crystal; space group; functional; remark; mixing energy relative to Ge5SiC2 and Sn5SiC2 in the Pm structure [meV atom⁻¹]
Sn3Ge2SiC2; Pm, no. 6; r2SCAN; doubtful: the cell and its end members may not have kept one structure; 61.20